{"formula": "(11-20)-oriented Zr2S3 surface", "sg": "R-3", "case": "9.2 Å film", "xc": "MACE-MPA-0 (machine-learned potential)", "surface energy [J/m²]": 0.67}
{"formula": "(110)-oriented AgCuAu2Sn2 surface", "sg": "Cmme", "case": "10.6 Å film", "xc": "r2SCAN meta-GGA", "surface energy [J/m²]": 0.67}
{"formula": "(11-20)-oriented Ba2AuSi surface", "sg": "R3m", "case": "4.4 Å film", "xc": "GGA-PBEsol", "surface energy [J/m²]": 0.57}
{"formula": "(11-20)-oriented FeCo2Ni surface", "sg": "R3m", "case": "7.4 Å film", "xc": "r2SCAN meta-GGA", "surface energy [J/m²]": 2.50}